We ran PBEsol on HSE06 geometries on a vacancy on the O sublattice paired with Al substituting for Ge in tetragonal germanium(IV) oxide (charge 0, spin 1/2, about C2v symmetry, nucleus: O with 3 Ge at 1.87 to 1.93 Å, 1.87 Å from the atom with the most spin) (remark: this charge is never the stable one) and found that its ¹⁷O A_iso is -150 MHz, its anisotropic ¹⁷O hyperfine coupling constant b (A∥ = a + 2b) is -14.8 MHz, its nuclear quadrupole coupling constant of ¹⁷O is 8.83 MHz and its spin density integrated over the atom's Voronoi cell is 0.105 electrons.
We ran PBEsol on HSE06 geometries on an interstitial H atom paired with Zn substituting for Ga in beta-gallium sesquioxide (charge +1, spin 1/2, on the Ga site with 4 O at a mean 1.84 Å, about C1 symmetry, nucleus: O with 2 Ga at 1.91 to 2.04 Å and 1 Zn at 2.01 Å, with the most spin) and found that its ¹⁷O A_iso is -34.0 MHz, its anisotropic ¹⁷O hyperfine coupling constant b (A∥ = a + 2b) is -81.0 MHz, its nuclear quadrupole coupling constant of ¹⁷O is -5.02 MHz and its spin density integrated over the atom's Voronoi cell is 0.527 electrons.
We ran r2SCAN on HSE06 geometries on an interstitial H atom paired with Ti substituting for Hf in o-hafnium(IV) oxide (Pca2₁, No. 29) (charge -2, spin 1/2, about C1 symmetry, nucleus: O with 1 Ti at 2.12 Å and 3 Hf at 2.13 to 2.23 Å, 2.12 Å from the atom with the most spin) (remark: the electron may be partly the host's own; in a test radical the isotropic part was over 25% off the all-electron value) and found that its ¹⁷O A_iso is 0.96 MHz and its anisotropic ¹⁷O hyperfine coupling constant b (A∥ = a + 2b) is -1.92 MHz.
When Y on Al's site next to a vacancy of O in alpha-Al2O3 (R-3c) (charge -1, spin 1/2, about C1 symmetry, nucleus: O with 4 Al at 1.84 to 2.07 Å, 3.19 Å from the atom with the most spin) is calculated with HSE06 hybrid DFT, the ¹⁷O A_iso is -51.4 MHz, the anisotropic ¹⁷O hyperfine coupling constant b (A∥ = a + 2b) is -6.03 MHz, the nuclear quadrupole coupling constant of ¹⁷O is 2.48 MHz, the quadrupole asymmetry parameter is 0.51, the spin density integrated over the atom's Voronoi cell is 0.053 electrons and the local s-channel spin population (PAW-sphere projection) is 0.006 electrons.
When Se substituting for O in monoclinic zirconium(IV) oxide (P2₁/c, No. 14) (charge +1, spin 1/2, on the O site with 3 Zr at a mean 2.09 Å, about C1 symmetry, nucleus: O with 4 Zr at 2.18 to 2.28 Å, 2.85 Å from the atom with the most spin) is calculated with PBEsol on HSE06 geometries (remark: this charge is never the stable one), the ¹⁷O A_iso is -20.1 MHz, the anisotropic ¹⁷O hyperfine coupling constant b (A∥ = a + 2b) is -9.20 MHz, the nuclear quadrupole coupling constant of ¹⁷O is -0.68 MHz and the spin density integrated over the atom's Voronoi cell is 0.066 electrons.
We ran r2SCAN on HSE06 geometries on Na substituting for Mg paired with N substituting for O in rocksalt magnesium monoxide (charge -1, spin 1/2, about C4v symmetry, nucleus: O with 6 Mg at 2.09 to 2.14 Å, 2.94 Å from the atom with the most spin, mean of 4 alike) (remark: in a test radical the isotropic part was over 25% off the all-electron value) and found that its ¹⁷O A_iso is -5.51 MHz and its anisotropic ¹⁷O hyperfine coupling constant b (A∥ = a + 2b) is -3.48 MHz.
When Zn substituting for In paired with F substituting for O in bixbyite diindium trioxide (Ia3̄, No. 206) (charge +1, spin 1/2, on the In site with 6 O at a mean 2.19 Å, about C1 symmetry, nucleus: O with 1 Zn at 2.06 Å and 3 In at 2.22 to 2.38 Å, with the most spin) is calculated with PBEsol on HSE06 geometries, the ¹⁷O A_iso is -26.9 MHz, the anisotropic ¹⁷O hyperfine coupling constant b (A∥ = a + 2b) is -48.6 MHz, the nuclear quadrupole coupling constant of ¹⁷O is -5.94 MHz and the spin density integrated over the atom's Voronoi cell is 0.319 electrons.
We ran r2SCAN on HSE06 geometries on Zr substituting for La paired with Y substituting for La in hexagonal lanthanum sesquioxide (charge 0, spin 1/2, about Cs symmetry, nucleus: O with 1 Zr at 2.12 Å, 1 Y at 2.25 Å and 2 La at 2.43 Å, 2.12 Å from the atom with the most spin) (remark: this charge is never the stable one; in a test radical the isotropic part was over 25% off the all-electron value) and found that its ¹⁷O A_iso is -6.08 MHz and its anisotropic ¹⁷O hyperfine coupling constant b (A∥ = a + 2b) is -4.72 MHz.